Calculated properties

We ran r2SCAN on HSE06 geometries on La on Al's site next to interstitial Cu in alpha-Al2O3 (space group R-3c) (charge 0, spin 1/2, about C1 symmetry, nucleus: O with 4 Al at 1.87 to 2.09 Å, 3.32 Å from the atom with the most spin) (remark: this charge is never the stable one; in a test radical the isotropic part was over 25% off the all-electron value) and found that its isotropic part of the ¹⁷O hyperfine tensor is -29.9 MHz and its anisotropic ¹⁷O hyperfine coupling constant b (A∥ = a + 2b) is -2.74 MHz.